First-principles data

r2SCAN gives Be2TeSe (space group I-42d) a lattice thermal conductivity along a at 300 K by the Boltzmann equation in r2SCAN of 42.04 W/(m K), a lattice thermal conductivity along b at 300 K by the Boltzmann equation in r2SCAN of 42.04 W/(m K), a lattice thermal conductivity along c at 300 K by the Boltzmann equation in r2SCAN of 42.63 W/(m K), a free path beyond which half of the heat is carried at 300 K by the Boltzmann equation in r2SCAN of 172.4 nm, a mean lattice thermal conductivity with one isotope of each element at 300 K by the Boltzmann equation in r2SCAN of 65.30 W/(m K) and a share of the heat-carrying phonons' scattering that is by four-phonon collisions at 300 K by the Boltzmann equation in r2SCAN of 6.0 %.
r2SCAN+rVV10 gives ordered GeSe$_{0.5}$S$_{0.5}$ (space group P2$_{1}$/m) a lattice thermal conductivity along a at 300 K by the Boltzmann equation in r2SCAN of 3.14 W/(m K), a lattice thermal conductivity along b at 300 K by the Boltzmann equation in r2SCAN of 8.37 W/(m K), a lattice thermal conductivity along c at 300 K by the Boltzmann equation in r2SCAN of 1.25 W/(m K), a free path beyond which half of the heat is carried at 300 K by the Boltzmann equation in r2SCAN of 24.5 nm, a mean lattice thermal conductivity with one isotope of each element at 300 K by the Boltzmann equation in r2SCAN of 4.44 W/(m K) and a share of the heat-carrying phonons' scattering that is by four-phonon collisions at 300 K by the Boltzmann equation in r2SCAN of 9.0 %.